DFT results

| Formula | Space group | Theory | Remark | Energy of mixing from AgHg2InSe4 and AgHg2GaSe4 in the Ama2 structure [meV/atom] |
|---|---|---|---|---|
| GaInHg4Ag2Se8 | Pm | B1WC | doubtful: it includes the strain energy of another functional's geometry | 2.525 |